1. the reaction Mo(CH2CHCH2)Cp(CO)2* → Mo(CH2CHCH)Cp(CO)2* + H* on Mo(110) precovered with 4.6 NH per nm², 1.75 nm² cell: rev-vdW-DF2 (remark: the barrier may be too high, as the path starts above the reactants' lowest state) C-H distance in the transition state (breaking bond) 1.57 Å, magnitude of the transition state's imaginary frequency (rigid slab) 1041 cm-1, net Bader charge on the adsorbate in the transition state -2.95 e, zero-point correction to the forward barrier -0.12 eV